First-principles data

Y-doped wurtzite GaN with Y on 50% of cation sites, no applied stress, one SQS realization with cell contents Ga24Y24N48, uniformly poled (one domain)
functional: r²SCAN+rVV10
remark: this method missed its lab check
piezoelectric charge constant d33: 39.5 pm/V
piezoelectric charge constant d31: -17.1 pm/V
piezoelectric charge constant d15: -2.8 pm/V
d33,f (clamped film, along c): 15.62 pm/V

bilayer of WSSe (S-W-Se from the bottom) midway between AbA BcB and AbA CaC stacking, stacking listed bottom to top, anions in uppercase
functional: r²SCAN+rVV10
remark: not checked against measurements
energy relative to AbA BcB stacking: 16.71 meV per unit cell
vdW gap d_vdW (atomic plane to atomic plane): 3.311 Å
ΔV (top vacuum − bottom vacuum): 1369.8 mV

4H-SiC, Ca-for-Si substitution (Ca_Si), orientation-averaged, quasicubic silicon position in the 4H lattice, net charge +1, 3 unpaired e⁻, defect conc. 1 x 10^20 cm^-3, free-carrier scattering not included
functional: PBEsol (partly with r²SCAN force constants) + T-matrix and Boltzmann transport
remark: the same calculation in r2SCAN missed its lab check on dopants that give free carriers; the defect's scattering is probably a little low; leaves out scattering by the defect's spin or reorientation; from a small supercell, whose images affect the defect strongly
lattice thermal conductivity at 300 K with a boundary scattering length of 20 nm: 23.3 W/mK
lattice thermal conductivity at 300 K with a boundary scattering length of 100 nm: 47.1 W/mK
lattice thermal conductivity at 300 K with a boundary scattering length of 1000 nm: 76.3 W/mK

amorphous SiO2 with 4.1×10¹⁴ OH/cm², reaction O-H* + O-HfI3* → (O)2HfI2* + HI (later ligand exchange; following O-H* + HfI4 → O-HfI3* + HI; the grafted Hf is bonded to one O and one OH of the surface), in-plane supercell area 1.45 nm²
functional: ωB97M-V//r²SCAN+rVV10
remark: not checked against measurements; one patch of a glass that a learned potential made
reaction energy to the separated products: 0.64 eV
E_rxn to the isolated products, best site sampled: 0.57 eV
surface reaction energy excluding product desorption: 0.17 eV
desorption energy of the gaseous product: 0.47 eV

Al(111)/wz-Ga0.67Sc0.33N(0001)/Al(111) heterostructure under short-circuit conditions, 8 cation planes thick, ordered alloy with zigzag chains of the rarer cation, fcc Al strained to fit the film, single domain
functional: r²SCAN+rVV10
remark: not checked against measurements; an electrode reconstructed; an interface reacted
out-of-plane electric field E_film (negative if opposed to the polarization P): 1.5 MV/cm

hydroxylated rutile SnO2 (110) surface with terminal and bridging OH densities of 4.7 and 4.7 nm⁻² respectively, reaction O-H* + In(NMe2)3 → O-In(NMe2)2* + HNMe2 (first ligand exchange), in-plane supercell area 1.29 nm²
functional: r²SCAN+rVV10
remark: not checked against measurements; sensitive to the slab's thickness
reaction energy ΔE, separated reactants → separated products: -1.32 eV
reaction energy ΔE, separated reactants → adsorbed products (before desorption): -2.63 eV
desorption energy of the gaseous product: 1.32 eV

non-crystalline In-Zn oxide of metal composition In:Zn = 1:1, Zn atom (bonded to 4 O; 3.55 Å from the defect) at an O vacancy holding two H (charge +2; as one H on metal and a hydroxyl; the missing O was bonded to 3 In and 1 Zn; nearest metals Zn at 1.9 Å, In at 2.2 Å, In at 2.2 Å, In at 2.7 Å and Zn at 3.3 Å)
functional: HSE06 on r²SCAN geometries
remark: such values missed their lab check; a learned potential made the glass; the structure isn't a minimum in HSE06
⁶⁷Zn C_Q: 28.3 MHz

monoclinic HfO2 (P21/c), C on O's site next to Nb on Hf's site, charge +3, at a 3-fold site of O, C1 symmetry, local vibrational mode: the only one
functional: PBEsol at r²SCAN's lattice
remark: its lab check passed, but had no case like this; the structure may be metastable in r2SCAN
harmonic frequency ω: 913 cm⁻¹

gaseous BH2(vinyl), name: vinylborane
functional: ωB97M-V without VV10//ωB97X-D3(BJ)
dipole moment: 1.25 D

SiCl3CH2CHCH2 on Si-terminated NiSi2(111)
functional: rev-vdW-DF2
remark: this method missed its lab check
adsorbate binding energy (negative = attractive): -1.16 eV
formation energy with CH4(g), SiH4(g), HCl(g) and H2(g) as reference species: -0.73 eV

an isolated pair of neutral P and Tl atoms, lowest electronic state found, spin-unrestricted
functional: scalar-relativistic r²SCAN
2M_S at R = 0.8 Å: 0.00
2M_S at R = 0.9 Å: 0.00
2M_S at R = 1 Å: 0.00
2M_S at R = 1.1 Å: 0.00
2M_S at R = 1.2 Å: 0.00
2M_S at R = 1.3 Å: 0.00

bare (110) face of tungsten, reaction Hf(NMe2)4 → C8H23HfN4* + H* (by C-H scission; Hf(NMe2)4 = tetrakis(dimethylamido)hafnium) at a full inhibitor layer of butyl(dimethylamino)dimethylsilane (bound by SiMe2(nBu)(NMe2) → SiC8H20N* + ½ H2; 2.0 per nm²), in-plane cell area 1.48 nm²
functional: r²SCAN+rVV10
remark: an unconfirmed saddle; the inhibitors move aside, over an unknown barrier
C–H distance between the reacting atoms in the transition state: 1.61 Å
H–W distance between the reacting atoms in the transition state: 1.83 Å
C–W distance between the reacting atoms in the transition state: 2.56 Å

Rh (Fm-3m), γ-line for a rigid shift of 1/6[11-2] on the (111) plane, slip on the plane next to an existing intrinsic fault, twin nucleation
functional: DFT (r2SCAN)
remark: not checked against measurements
unstable SFE with respect to the perfect crystal, out-of-plane relaxation only: 648 mJ/m²
normalized displacement at the GSFE curve maximum, with atoms relaxed only normal to the fault plane: 0.5
ideal shear strength (atoms relaxed only normal to the slip plane): 8.20 GPa
total fault energy after complete slip with respect to the perfect lattice (normal relaxation only): 235 mJ/m²

F⁻ + ZrH2F⁺ ion-pair channel of gas-phase ZrH2F2 under electron impact
functional: r²SCAN-D4//ωB97X-D3(BJ)
remark: not checked against measurements
thermodynamic threshold energy at 0 K: 11.16 eV

α-phase Al2O3(0001) surface after hydroxylation, with an areal density of bridging OH of 15.3 nm⁻², reaction O-H* + AlBr3 → O-AlBr2* + HBr (first ligand exchange), in-plane supercell area 1.37 nm²
functional: ωB97M-V//r²SCAN+rVV10
remark: r2SCAN+rVV10 missed its lab check on barriers
activation energy with respect to the adsorbed reactant: 1.26 eV
ETS − E(separated reactants): -1.75 eV
Ea,rev (from adsorbed products): 0.37 eV
max(Ej − Ei) over all states i and later states j of the reaction path, including the desorbed state: 1.37 eV

Ga–As bond cleavage in Ga(OH)2(H2O)-AsH2 (a cluster model of GaAs) by OH⁻ in aqueous solution, 2 additional explicit water molecules, 1 M etchant, hydrolysis
functional: ωB97M-V/SMD//B3LYP-D4
remark: this method missed its lab check; the metal has fewer neighbors than in many solids, so may react far more easily than its film; the metal may hold too few waters; ωB97M-V's barriers on metals are below measured ones
gas-phase ΔEel part of the activation Gibbs energy at 25 °C: 90.6 kJ mol⁻¹
continuum solvation term of the activation Gibbs energy ΔG‡ at 25 °C: -1.3 kJ mol⁻¹
zero-point vibrational energy (ZPVE) contribution to the Gibbs energy of activation at 25 °C: -3.3 kJ mol⁻¹
ΔH_therm contribution to ΔG‡(25 °C): -1.6 kJ mol⁻¹
entropic contribution (−TΔS‡) to the Gibbs free energy of activation at 25 °C: 4.1 kJ mol⁻¹